Simulation summary

Calculations on a near-interface oxygen vacancy in the Al₂O₃/In-terminated InAs(001) stack (0.4 Å into the amorphous Al2O3 from interface 1, the upper cation-terminated (001) face of InAs against Al2O3) with HSE (remark: one site in one model; shallow levels aren't counted; includes a wider rearrangement of the stack; a lower structure may be missing) yield a stable charge state across the InAs band gap of 2 e.